Computed values

r²SCAN predicts that Nb₃Au₄ (#139) has a density of states within about 0.2 eV of the Fermi level of 0.720 states/eV per atom.
PBEsol gives MgTi₃Cu₄ (#166) a density of states within about 0.2 eV of the Fermi level of 0.918 states/eV per atom, a spin polarisation near the Fermi level of 5.75 %, a shear modulus (Hill average) of 43.62 GPa, a Young's modulus (Hill average) of 117.4 GPa, an elastic constant C11 of 207.4 GPa and an elastic constant C12 of 96.40 GPa.
HSE06 gives CoNi₂ (#63) a density of states within about 0.2 eV of the Fermi level of 0.357 states/eV per atom, a spin polarisation near the Fermi level of -42.58 % and a largest spin moment on one atom of 2.216 μB.
vdW-DF gives CdAg3 (P63/mmc) (+0.75% biaxial strain in the (0001) plane) a density of states within about 0.2 eV of the Fermi level of 0.257 states/eV per atom.
LDA gives Y₆Ga₂N (#225) a density of states within about 0.2 eV of the Fermi level of 0.673 states/eV per atom.
AM05 gives Zn2LaAuTe4 (P2/m) a density of states within about 0.2 eV of the Fermi level of 0.166 states/eV per atom.
WC predicts that L12 TiIr3 (Pm-3m) (at 2 GPa) has a density of states within about 0.2 eV of the Fermi level of 0.688 states/eV per atom and a mean Fermi velocity of 4.835 10⁵ m/s.
LAK gives V2WFe2 (R-3m) (remark: doubtful) a density of states within about 0.2 eV of the Fermi level of 0.432 states/eV per atom, a spin polarisation near the Fermi level of -1.11 % and a largest spin moment on one atom of 2.730 μB.
PBEsol gives V₃Cr₂ (#166) a density of states within about 0.2 eV of the Fermi level of 0.952 states/eV per atom.
rev-vdW-DF2 predicts that Nb₅Te₂ (#139) has a density of states within about 0.2 eV of the Fermi level of 0.875 states/eV per atom.
OFR2 gives Hf2Si (I4/mcm) (+3% uniaxial strain along [100], other dimensions held) a density of states within about 0.2 eV of the Fermi level of 0.400 states/eV per atom, an energy relative to the unstrained cell of 12.87 meV/atom and a uniaxial stress, positive in tension of 7.580 GPa.
r²SCAN-L predicts that Ir2Co7Ni (P3m1) (at 5 GPa) has a density of states within about 0.2 eV of the Fermi level of 0.928 states/eV per atom, a spin polarisation near the Fermi level of -30.84 % and a largest spin moment on one atom of 1.748 μB.
PBEsol predicts that Co₅PtCu (#107) (+2.25% shear strain between [110] and [001]) has a density of states within about 0.2 eV of the Fermi level of 1.023 states/eV per atom, a spin polarisation near the Fermi level of -65.66 %, a largest spin moment on one atom of 1.724 μB, an energy relative to the unstrained cell of 2.775 meV/atom and a shear stress of 3.492 GPa.
PBEsol predicts that Sr₂Cr₂O₅ (#47) (on the lattice of Sr2Ti2O5) has a density of states within about 0.2 eV of the Fermi level of 0.680 states/eV per atom and a spin polarisation near the Fermi level of 85.81 %.
r²SCAN predicts that HfTi₃C₃Si (#160) (+0.5% uniaxial strain along [0001]) has a density of states within about 0.2 eV of the Fermi level of 0.278 states/eV per atom, an energy relative to the unstrained cell of 0.318 meV/atom and a uniaxial stress, positive in tension of 1.581 GPa.
HSEsol gives Co₃NiAl₂ (#8) (+1.6% biaxial strain in the (100) plane) a density of states within about 0.2 eV of the Fermi level of 0.257 states/eV per atom, a spin polarisation near the Fermi level of -15.77 % and a largest spin moment on one atom of 1.786 μB.
GW (G₀W₀@PBEsol) predicts that indium monoselenide (#221) (on the lattice of InTe) has a density of states within about 0.2 eV of the Fermi level of 0.755 states/eV per atom and a mean Fermi velocity of 5.278 10⁵ m/s.
r²SCAN predicts that TiGa₃ (#221) (on the lattice of TiAl3) has a density of states within about 0.2 eV of the Fermi level of 0.539 states/eV per atom and a mean Fermi velocity of 5.811 10⁵ m/s.
r²SCAN predicts that Pr2CoCrO6 (R-3) (remark: doubtful: the cell isn't fully relaxed) has a density of states within about 0.2 eV of the Fermi level of 1.507 states/eV per atom, a spin polarisation near the Fermi level of 41.04 % and a largest spin moment on one atom of 2.781 μB.
LDA predicts that Sn2SSe (R3m) (on the lattice of Ge2SSe) has a density of states within about 0.2 eV of the Fermi level of 0.305 states/eV per atom and a mean Fermi velocity of 6.531 10⁵ m/s.
r²SCAN gives FeRh₄AuGa₂ (#123) (+3% biaxial strain in the (001) plane) a density of states within about 0.2 eV of the Fermi level of 0.491 states/eV per atom, a spin polarisation near the Fermi level of -40.49 %, a largest spin moment on one atom of 3.428 μB and an orbital moment of the most magnetic element of 0.056 μB.
WC gives Zr2TaC2 (C2/c) a density of states within about 0.2 eV of the Fermi level of 0.402 states/eV per atom.
r²SCAN+SOC predicts that AuBi (P63/mmc) has a density of states within about 0.2 eV of the Fermi level of 0.411 states/eV per atom.
r²SCAN+SOC predicts that V5AgC2 (Immm) has a density of states within about 0.2 eV of the Fermi level of 0.571 states/eV per atom.